Simulation summary

* orthorhombic ruthenium diboride(100) surface, film 4.3 angstroms in thickness: LDA N(E) within ~0.2 eV of E_F 0.444 states/eV per atom
* CrCS(100) surface [Pmn2₁, no. 31], film 7.2 angstroms in thickness: r2SCAN (remark: doubtful: the cell's symmetry or starting geometry may have kept it from a lower structure) N(E) within ~0.2 eV of E_F 0.393 states/eV per atom
* LaSbTe [P4/nmm]: PBEsol (remark: doubtful) N(E) within ~0.2 eV of E_F 0.230 states/eV per atom
* beta-diplatinum silicide(101̄0) surface, film 11.2 angstroms in thickness: r2SCAN N(E) within ~0.2 eV of E_F 0.254 states/eV per atom
* CuPt-ordered In₂AsSb: LDA (remark: doubtful) N(E) within ~0.2 eV of E_F 0.031 states/eV per atom
* RuFe₂Ni(110) surface [P4/mmm, no. 123], film 4.2 angstroms in thickness: PBE (remark: doubtful: the cells may differ in a second way, such as a distortion that only some of them made, so their differences needn't come from the stated change) N(E) within ~0.2 eV of E_F 1.474 states/eV per atom, spin polarization near E_F -12.50 %, highest spin magnetic moment among all atomic sites 2.842 μB
* rock-salt ScP [Fm-3m], (001) surface, 15.9 Å film: BLYP N(E) within ~0.2 eV of E_F 0.109 states/eV per atom
* Ni₂Si (dinickel silicide) [Pnma, no. 62], (010)-oriented surface, film 3.7 angstroms in thickness: PBEsol N(E) within ~0.2 eV of E_F 0.955 states/eV per atom